Simulation summary

Q: What does r²SCAN+U give for Ca2NiAtO6 (P21/c)?
A: The first-neighbor distance r(Ni–O) is 2.06 Å, the first-neighbor distance r(At–O) is 2.09 Å and the first-neighbor distance r(Ca–O) is 2.34 Å.

Task: estimate the DFT (r2SCAN) result for Ir1 Lu1 Si1 (Pnma, no. 62).
Answer: L* (CIELAB colour) 71, a* value 0.00, color parameter b* -2 and CIELAB chroma C* 2